First-principles data

DFT (r2SCAN) predicts that CoGaF6 (space group R-3) has a net magnetic moment of 0.50 μB per atom. optB88-vdW predicts that Ag₈Mo (space group I4/mmm) has a net magnetic moment of 0.38 μB per atom. AM05+U gives anti-ThCr2Si2-type BiEr₂O₂ a net magnetic moment of 1.12 μB per atom. DFT (LDA) predicts that VNi5 (space group P4/mmm) has a net magnetic moment of 0.29 μB per atom. DFT (PBEsol) gives Cr₇Mn (space group I4/mmm) (remark: doubtful) a net magnetic moment of 0.00 μB per atom. HSE06+D3(BJ) predicts that WV2S5Te (space group Cm) (on the lattice of WMo2S5Te) has a net magnetic moment of 0.22 μB per atom. PBEsol+SOC predicts that Au₂GaNi (space group P4/mmm) (at the lattice parameters of Ir₂NiGa) has a net magnetic moment of 0.00 μB per atom. DFT (PBEsol) predicts that CsReCl6 (space group R-3) has a net magnetic moment of 0.25 μB per atom. optB88-vdW+U predicts that manganese telluride (MnTe) (space group Cmc2₁) (+1.6% axial strain in the [100] direction) has a net magnetic moment of 0.00 μB per atom. r2SCAN+SOC predicts that IrNiPtZr (space group Pmmm) has a net magnetic moment of 0.15 μB per atom. N12 predicts that Cu₃SiZr₂ (space group R3̄m) (at the lattice parameters of Zr₂Rh₃Si) (remark: doubtful: a missing or small moment may come from starting with too little spin, or none) has a net magnetic moment of 0.00 μB per atom. DFT (PBEsol) predicts that BaCaFeO₅Sr (space group Imm2) (P = 4 GPa) has a net magnetic moment of 0.30 μB per atom. HSE12s predicts that titanium arsenide (TiAs) (space group P6̄m2) has a net magnetic moment of 0.47 μB per atom. M06-SX gives Gd₃MoO₆ (space group R3̄) (remark: doubtful: the run may have ended in a false, metastable or unconverged electronic or spin state) a net magnetic moment of 2.20 μB per atom. hybrid DFT (HSE06) gives CoFeHfMn₂Si₄Zr (space group P2) a net magnetic moment of 1.11 μB per atom. r2SCAN+rVV10 predicts that copper metavanadate (CuV₂O₆) (space group P1̄) (+1% [001] uniaxial strain, lateral dimensions fixed) has a net magnetic moment of 0.11 μB per atom.